formula; symmetry; system; method; remark; result; lab value
Re4Al11; P-1; germanium dopant on an aluminum site (site 2 of 6), with 4.55% germanium; HSE; -; DOS within ~0.4 eV of EF 0.150 states/eV per atom; -
purple gold (AuAl2); -; nickel dopant on an aluminum site, substituted fraction x = 1/16; r²SCAN; -; "cell length a 5.994 angstrom; avg. dopant–NN distance (4 neighbors) 2.623 angstrom; relative change in mean atomic volume -0.865 %"; -
copper indium sulfide (CuInS2); Pnma; -; GGA-PBEsol; -; θD from the mean sound velocity 292.8 K; CuInS2 (roquesite, I-42d): Debye temperature 273 K (extrapolated to 0 K)
Ag25Ge2; Immm; two solute atoms near each other; DFT-LDA; doubtful; DOS within ~0.4 eV of EF 0.243 states/eV per atom; -